An In atom (with a share of the trapped electrons; neighbours O at 2.09, 2.12, 2.18 and 2.25 Å; nearest metal In at 2.94 Å; 1.93 Å from the defect) at an O vacancy with one H 2.8 Å away (charge -1; as H on metal; the missing O was bonded to 3 In; the metals nearest to the vacant site are In at 1.5 Å, In at 1.9 Å, In at 2.3 Å, In at 2.8 Å and In at 3.4 Å) in amorphous In-Zn oxide (In:Zn = 5:1) was studied in LAK on r2SCAN geometries (remark: such values missed their lab check, which had only other elements; a learned potential made the glass; metals trap two of the electrons, and in HSE06 such forms are almost never as stable as charge +1; the sign means little, as η is near 1), where its quadrupole coupling C_Q of ¹¹⁵In equals -193 MHz and its field-gradient asymmetry η equals 0.86.